B3LYP-D4/C-PCM with 12 explicit outer waters gives the monoanion [Ag(C2H4NO2)(OH)]⁻ in water solution (linear, singlet, ligand bound by 1 amine N; ligand, in any protonation state: glycinate) a mean Ag–N_amine distance of 2.150 Å, an average Ag–OH bond length of 2.120 Å, a count of donated hydrogen bonds to outer-sphere water of 1 and a no. of H-bonds accepted from outer H₂O of 7.

HSE06 on r2SCAN+rVV10 geometries gives rock salt AlN with In on 16.7% of the cation sites and Gd on 16.7% of the cation sites (stress-free, one quasi-random Al32In8Gd8N48 cell) (remark: not checked against measurements; 4f levels left out) a valence band offset relative to the wurtzite phase (anion-aligned) of 0.56 eV and a CBM relative to wurtzite CBM (aligned at the anions) of 0.52 eV.

DD-PBE0 on HSE06 geometries predicts that a defect pair of B substituting for Si and Mg substituting for Si (B_Si–Mg_Si) in 4H-SiC (4H polytype, charge -2, spin 1/2, on the quasi-cubic site of Si and the quasi-cubic site of Si, about C1 symmetry, nucleus: B with 4 C at 1.67 to 1.78 Å, part of the defect, 1.67 Å from the atom with the most spin) has an isotropic component of the boron-11 hyperfine interaction of -18.7 MHz, a ¹¹B anisotropic hyperfine constant b (A∥ = a + 2b) of 1.24 MHz, an e²qQ/h for ¹¹B of -0.52 MHz and a local spin population from Voronoi analysis of -0.003 electrons.

rev-vdW-DF2 gives NH3 adsorbed on Mo(110) precovered with 1.1 PhMe per nm² (periodic surface cell of 1.75 square nanometres) a net Bader charge of the adsorbate of 0.03 e, a work function shift upon adsorption of -0.31 eV and a maximum harmonic vibrational wavenumber of the adsorbate of 3419 cm⁻¹.

HSE06-D3(BJ)//r2SCAN+rVV10 gives the reaction Pb* + 2 F* + HI(g) → Pb vacancy + PbFI(g) + HF(g) at a top Pb atom (originally bonded to 7 F) on β-phase PbF2(111) (in-plane supercell area: 1.35 nm2) (remark: r2SCAN+rVV10 missed its lab check on which materials etch; may include a rearrangement of the surface; the vacancy's form may be peculiar to r2SCAN+rVV10) an overall ΔE per removed atom of 2.43 eV.

harmonic transition-state theory on optB88-vdW//rev-vdW-DF2 predicts that H2O* → OH* + H* on Si-terminated IrSi(011) (b < a < c) with 15.3 Si nm⁻² preadsorbed (periodic surface cell of 1.57 square nanometres) (remark: the same calculation in rev-vdW-DF2 missed its lab check on clean surfaces' barriers; the layer is metastable) has a log10 of the reaction probability per incident gas molecule at 300 °C of -0.6.

HSE06 gives C substituting for O near the a-Al2O3/a-InGaZn4O7 interface (distance from interface 1 into the amorphous InGaZn4O7: 1.9 Å) (remark: one site in one model; a metastable level; the glass itself may hold the carrier; includes a wider rearrangement of the stack; this method missed its lab check) a (+4/+3) charge transition level above the a-InGaZn4O7 VBM of 2.41 eV, a (+3/+2) charge transition level above the a-InGaZn4O7 VBM of 2.11 eV, a (+1/0) charge transition level above the a-InGaZn4O7 VBM of 2.29 eV and a (-1/-2) charge transition level above the a-InGaZn4O7 VBM of 2.30 eV.

RPBE//r2SCAN+rVV10 predicts that the reaction O-H* + Mg(EtCp)2 → O-Mg(EtCp)* + EtCpH (first ligand exchange) on α-cristobalite SiO2(101) with a single-silanol density of 4.9 nm⁻² (computational cell spanning 1.63 nm^2) (remark: r2SCAN+rVV10 missed its lab check on barriers) has an E_a as the largest rise from a minimum to a saddle point of 0.58 eV, an E_TS relative to the separated reactants of 0.85 eV and an E_a,rev, largest minimum-to-saddle rise of 0.75 eV.

r2SCAN ΔSCF on r2SCAN+rVV10 geometries predicts that a Si atom (in Cl3Si; bonded to 3 Cl, and to O of the surface) of reacted SiHCl3 (split into Cl3HOSi (with OH from the slab, with no bond to the surface) and H (on Si)) on Si0.5Ge0.5(100) with OH and H coadsorbed at the Si and Ge sites, respectively, of every dimer, on alternate sides of the row (adsorbate coverage of 0.82 per nm²) (remark: its lab check passed, but had no case like this; one random arrangement of the alloy; other products may be lower) has a Si 2p3/2 BE (vs. E_vac of the adsorbate-free surface, one-point calibration to experiment) of 108.19 eV, a ΔE_B(Si 2p3/2) relative to the substrate line of 4.55 eV, an initial-state component of the Si 2p3/2 binding energy shift with respect to the substrate line of 2.48 eV and a Si 2p3/2 XPS shift due to final-state effects, measured from the substrate's own peak of 2.07 eV.

rev-vdW-DF2 gives the band of the C-C stretch of CH3 bonded to C (mixed with the rock of CH3 bonded to C; the 3rd highest in wavenumber of 3 such; one mode per cell) at the reacting site after the step O-H* + Hf(NEtMe)4 → O-Hf(NEtMe)3* + HNEtMe on Ge(100)-(2×1) with 0.5 ML OH and 0.5 ML H (one of each on every dimer, OH all on one side of the row) (slab model with a cell area of 1.3 nm²) (remark: the product may have lower forms) an average length of the stretching bonds of 1.524 Å.

rev-vdW-DF2 predicts that the band of the C-C stretch of CH3 bonded to C (mixed with the N-C stretch of CH3 bonded to N; N-C stretch of CH2 bonded to C and N; the 2nd highest in wavenumber of 3 such; one mode per cell) at the reacting site after the step Si-H* + Hf(NEtMe)4 → Si-Hf(NEtMe)3* + HNEtMe on Si(100)-(2×1), with one H on each dimer atom (1.2 nm² cell) (remark: the product may have lower forms) has an average length of the stretching bonds of 1.528 Å.

DD-RSH-CAM gives vanadium substituting for Hf in HfSiO4 (I41/amd, tetragonal) a d_min(V–O), q = -2 of 2.14 Å, an off-center displacement of V (charge state -2) of 0.30 Å, a d_min(V–O), q = -3 of 2.14 Å and an off-center displacement of V (charge state -3) of 0.29 Å.